Simulation summary

Calculations on tetragonal Pb4SnSe5 (I4/mmm) with HSE06 yield a theoretical E_gap of 0.38 eV.